DFT results

We ran PBEsol on the band of the Ta-O stretch of OH bonded to Ta (mixed with the bend of OH bonded to Ta; the higher in wavenumber of 2 such; one mode per cell) at the reacting site before the step Ta-O-H* + HfCl4 → Ta-O-HfCl3* + HCl (earlier: TaCl5 binds at O-H and loses Cl as HCl, then H2O replaces the grafted group's Cl with OH, releasing HCl (four times)) on (101)-oriented alpha-cristobalite SiO2 with 4.9 Q3 Si-OH surface sites per nm² (1.6 nm² cell) (remark: such values missed their lab check in r2SCAN+rVV10) and found that its harmonic normal-mode frequency is 743 cm^-1.